DFT results

When YAlTe3 (P21/m) is calculated with DFT (PBEsol), the lowest optical phonon frequency at Γ (imaginary shown as negative) is 29.81 1/cm.